DFT results

compound & symmetry & system & theory & mean NN distance [Å] & slab thickness d between the centres of the outermost atoms [Å] & minimum interatomic distance [Å] \\
\hline
tetragonal C$_{3}$NbTaTi & #107 & (1 1 0) slab, 8.8 Å film & GGA-PBEsol & 2.105 & 6.699 & 2.035 \\